Simulation summary

Formula & Symmetry & Theory & Remark & E$_{form}$ [eV/atom] \\
\hline
In2GaAl3P6 & Cm & r2SCAN+rVV10 & doubtful: it includes the strain energy of another functional's geometry & -0.54 \\
Sb$_{10}$Se$_3$ & No. 166 & PBE+D3(BJ) & - & -0.10 \\
ordered In$_{0.75}$Ga$_{0.25}$H$_3$ & No. 166 & PBEsol+D3 & - & 0.27 \\
CaHf$_4$O$_8$ & No. 166 & DFT (PBEsol) & - & -3.20 \\